DFT results

the reaction Rh(acac)(CO)2* → Rh(CH3C(O)CHC(CH2)O)(CO)2* + H* on Rh(211) (acac: acetylacetonate) was studied in rev-vdW-DF2 (remark: this method puts whole depositions too far uphill), where its surface reaction energy ΔE, each adsorbate in its own cell equals -0.28 eV.